Simulation summary

crystal & system & method & remark & min. W-W bond distance [Å] & longest W-W bond distance [Å] & r(W_surf–Cl_ads) [Å] \\
\hline
clean W(110) surface & surface W atom (bonded to 10 W, and to Cl of the adsorbate; level with the adsorbate-free surface's top heavy atom; one of 2 alike) beside the adsorbed product of the step TiCl4 → TiCl3* + Cl*, 0.88 nm⁻² coverage & r2SCAN+rVV10 & the product may have lower forms & 2.69 & 3.17 & 2.57 \\